Computed values

| Compound | Case | Method | Remark | Overall reaction energy per atom removed [eV] |
|---|---|---|---|---|
| F-covered monoclinic ZrO2(-111), 18.0 F atoms/nm² | reaction Zr* + 4 F* + 3 H2(g) → Zr vacancy + ZrH3F(g) + 3 HF(g) at a top Zr atom (originally bonded to 6 F; already out on the surface, 6.4 Å from its lattice site), after surface restructuring, in a cell of 1.33 nm² | ωB97M-V//r²SCAN+rVV10 | r2SCAN+rVV10 missed its lab check on which materials etch; the surface has many rebuilt forms, and lower ones may exist; the surface is metastable, as it has a lower form | 9.25 |